| Formula | Space group | Case | Theory | Remark | Electron band mass [m0] |
|---|---|---|---|---|---|
| Ga8AlInAs2P8 | C2 | - | GGA-PBEsol | - | 0.16 |
| MgGaAlSe2STe | P1 | - | GGA-PBEsol | - | 0.22 |
| Cs2MoOCl5 | I4mm | - | r2SCAN+D3(BJ) | - | 2.40 |
| Hg4Se3S | Pm | - | LDA | - | 0.30 |
| MnZnGa4O8 | F-43m | - | HSE | - | 0.27 |
| Cs2Au4AsP | Amm2 | - | GGA-PBEsol | - | 0.20 |
| TaMnFeSn | F-43m | - | MS1 | - | 0.35 |
| CaPtO3 | P6_322 | - | EV93 | doubtful | 1.96 |
| K2TaNbO6 | Imm2 | - | HSE | - | 0.48 |
| MgPb3S2Se2 | R3m | - | GGA-PBEsol | doubtful: the gap is so narrow that the bands may be inverted | 0.24 |
| Mg2VI6 | C2/m | - | r2SCAN+D3(BJ) | doubtful | 1.95 |
| GaAl2P2Sb | I-4m2 | - | LDA | doubtful | 0.33 |
| dittmarite-type KH2MnPO5 | - | - | mTASK | not the ground state | 0.59 |
| Zn2Ga2N2SO | Pm | - | PBEsol+D3(BJ) | doubtful: the gap is so narrow that the bands may be inverted | 0.12 |
| Hf4Te3SH4Br4 | R3m | - | r2SCAN+D3(BJ) | - | 0.59 |
| GeO | Pca2_1 | - | rVV10 | doubtful | 0.91 |
| SbP3S6 | Pmc2_1 | - | rev-vdW-DF2 | - | 0.42 |
| ZrF4 | Ccce | atomically thin sheet, 3 monolayers | AM05 | - | 2.10 |
| CuHg2AlSe4 | Pmn21 | - | r²SCAN | doubtful: the gap is so narrow that the bands may be inverted | 0.04 |
| Li2TeF6 | P312 | - | WC | - | 1.68 |
| K4NaAt5 | R-3m | - | r2SCAN+rVV10 | - | 0.26 |
| InGaSeTe | P3m1 | - | TASK | - | 0.19 |
| Rb3TlTa2S2Br10 | Pmm2 | - | GGA-PBEsol | - | 1.04 |
| NaTaOCl4 | C2/m | - | MVS | doubtful | 1.51 |
| BaSrH2Br4 | Pm | - | vdW-DF2 | - | 0.65 |
| Al2V2O7 | C2/c | - | GGA-PBEsol | - | 2.24 |
| Li4Hf3TiRh4Pb4 | P-43m | - | EV93 | - | 2.80 |
| Ru8Si3Ge9 | P1 | - | r²SCAN | doubtful: the cells may differ in a second way, such as a distortion that only some of them made, so their differences needn't come from the stated change | 1.65 |
| HfZrPdS6 | P1 | - | r²SCAN | doubtful | 0.75 |
| Mg3SnSe4 | I-42m | - | r²SCAN | doubtful | 0.58 |
| KLuO2 | P63/mmc | - | optPBE-vdW | - | 0.41 |
| BaSeAsPO8 | Cm | - | SG4 | - | 0.87 |